| crystal | space group | case | lab value | functional | remark | ionization potential [eV] |
|---|---|---|---|---|---|---|
| CsAgCl2 | - | (001) thin film, about 11 Å thick, with Cu for the outermost Ag | - | DFT (PBEsol) | - | 4.15 |
| Mg3ZnO4 | P4/nmm | (100) surface, 6.0 Å film | - | rVV10 | - | 4.80 |
| BeP2 | P4_12_12, No. 92 | (001) surface, 17.0 Å film | - | MS2 | - | 5.62 |
| Mg2AgAlSe4 | I-42m, No. 121 | (100) surface, 5.9 Å film | - | hybrid DFT (HSE06) | - | 6.39 |
| HgBiAs | - | (11-20) film, about 8 Å thick | - | HSE12s | doubtful: this k-mesh is coarse for a metal | 4.59 |
| Ba2PtAs2 | C2/m, No. 12 | (010) surface, 4.3 Å film | - | vdW-DF3-opt1 | - | 2.81 |
| NaIBr3 | P-1, No. 2 | (001) surface, 16.1 Å film | - | hybrid DFT (HSE06) | - | 7.26 |
| HgS | Pmn21 | (100) surface, 9.6 Å film | HgS (phase not stated): ionisation energy = 5.9 eV (photoelectric threshold) | hybrid DFT (HSE06) | - | 5.97 |
| RbLi2F3 | I4/mmm, No. 139 | (100) surface, 7.7 Å film | - | DFT (r2SCAN) | - | 7.17 |
| ScIn4N5 | Cm | (010) surface, 5.3 Å film | - | DFT (PBEsol) | - | 4.73 |
| Ba2Ag2AsSb | P-6m2, No. 187 | (11-20) surface, 9.4 Å film | - | DFT (PBEsol) | - | 3.58 |
| Sn2SSe3 | Cm | sheet, 2 layers | - | HSE06+D3 | doubtful | 6.51 |
| Cs2GeCl4Br2 | I4/mmm, No. 139 | (101) surface, 11.9 Å film | - | DFT (r2SCAN) | - | 6.47 |
| ZrTi2Sn2Se10 | - | atomically thin sheet | - | DFT-LDA | - | 5.84 |
| Cd3Zn2SSe4 | R3m, No. 160 | (11-20) surface, 4.1 Å film | - | hybrid DFT (HSE06) | - | 6.42 |
| ZrTiI4 | - | atomically thin sheet | - | HLE16 | - | 5.54 |
| SrAgTaS4 | P2_1/m, No. 11 | (001) surface, 7.7 Å film | - | DFT (r2SCAN) | - | 5.82 |
| CdAlSbSe | R3m | (11-20) surface, 19.5 Å film | - | mBEEF | - | 5.54 |
| La2ZnIrO6 | P21/c | (010) surface, 5.7 Å film | - | hybrid DFT (HSE06) | - | 5.36 |
| Sr2AlBiO6 | I4/m, No. 87 | (100) surface, 5.6 Å film | - | r2SCAN+rVV10 | - | 5.30 |
| SrCaZnP2 | Cmc2_1, No. 36 | (100) surface, 8.2 Å film | - | SCAN+rVV10 | - | 3.83 |
| HfZrS2Se2 | C2/m, No. 12 | atomically thin sheet, 2 layers | - | optB88-vdW | - | 6.18 |
| Nb3AsP2 | Fdd2, No. 43 | (010) surface, 14.3 Å film | - | DFT (r2SCAN) | - | 3.96 |
| RbLaSe2 | R-3m, No. 166 | (11-20) surface, 17.6 Å film | - | N12 | - | 3.96 |